Simulation summary

perovskite KTaO3 with 1 Na for K in 8 formula units (stress-free, space group Pm-3m) was studied in r2SCAN+rVV10 (remark: not checked against measurements), where its effective coordination number of Na equals 12.0, its Δr_max(Na) from the ideal site equals 0.00 Å, its average length of the bonds to tantalum equals 1.988 Å, its shortest bond distance involving tantalum equals 1.984 Å, its effective coordination number of Ta equals 6 and its Δr_max(Ta) from the ideal site equals 0.01 Å.